Simulation summary

- Sn2GeSiO8 (space group Cmm2), Sb substituting for Sn (site 2 of 2), 1 in 4: PBE+D3(BJ) (remark: doubtful: it includes the strain energy of another functional's geometry) substitution energy 1.9 eV
- rutile titania (100), 9.2 Å slab: HSEsol electron affinity 4.8 eV [observed: TiO2 (rutile, P42/mnm): electron affinity = 4 eV (single crystal, derived from Au barrier height, assuming effective mass 9 m0, Au Schottky barrier)]